{"formula": "SrCu3", "sg": "#166", "xc": "DFT (r2SCAN)", "formation energy from the elements [eV/atom]": -0.07}
{"formula": "Sc10Ga3Bi3", "sg": "#189", "case": "neutral antisite Bi on the Ga sublattice, 32-atom cell, from the pure elements", "xc": "SOGGA", "remark": "doubtful: it includes the strain energy of another functional's geometry", "energy of formation [eV]": -0.52}
{"formula": "LuAlNb2O8", "sg": "P1", "case": "Ta substituting for Nb (6-fold site), 1 in 6", "xc": "DFT (r2SCAN)", "substitutional energy [eV]": -0.64}
{"formula": "TiWB2", "sg": "Pmc21", "xc": "HISS", "density of electronic states g(E) within roughly 0.2 eV on either side of the Fermi level [states/eV per atom]": 0.128}
{"formula": "Ca6TaO8", "sg": "Fm-3m", "case": "Sb substituting for Ca, 8.33% Sb", "xc": "hybrid DFT (HSE06)", "density of electronic states g(E) within roughly 0.4 eV on either side of the Fermi level [states/eV per atom]": 0.069}
{"formula": "Ca6MgGa", "sg": "#12", "case": "Zn incorporated on the Ga sublattice, 1 in 4", "xc": "PET-OMat-S (machine-learned potential)", "substitutional energy [eV]": 0.50}
{"formula": "BaZn2 (110)", "sg": "#74", "case": "4.2 Å film", "xc": "DFT (PBEsol)", "E_vac − EF [eV]": 2.41}
{"formula": "MoCo6Al", "sg": "#187", "xc": "DFT (PBEsol)", "a-axis lattice constant [angstrom]": 5.020, "unit cell dimension c [angstrom]": 4.048}
{"formula": "Ag2PO4", "sg": "#139", "case": "neutral Ag vacancy, 28-atom cell, from the pure elements", "xc": "hybrid DFT (HSE06)", "remark": "doubtful: it includes the strain energy of another functional's geometry", "energy of formation [eV]": 1.30}
{"formula": "Mg2ScNbO6", "sg": "#146", "case": "Hf incorporated on the Nb sublattice, 1 in 4", "xc": "DFT (PBEsol)", "substitutional energy [eV]": 0.74}
{"formula": "Ni2Mo3O8", "sg": "#186", "case": "Ga incorporated on the Ni sublattice (4-fold site), 1 in 4", "xc": "DFT (PBEsol)", "theoretical energy gap between occupied and unoccupied states [eV]": 0.000}
{"formula": "LiC2HO2", "sg": "#2", "xc": "vdW-DF-C09", "theoretical electronic band gap [eV]": 3.13}